Computed values

V$_{2}$SiMoC$_{4}$ (space group P3m1, #156), -1% biaxial strain in the (0001) plane | HSE06 | calculated bandgap 0.0 eV
Mg$_{3}$CdS$_{3}$Se (space group Cm, #8) | HSE06 | calculated bandgap 3.4 eV
BaCoIrO$_{6}$ (space group P312, #149) | HSE06 | calculated bandgap 1.1 eV
RbBaBi (space group P4/nmm) | SCAN | calculated bandgap 0.8 eV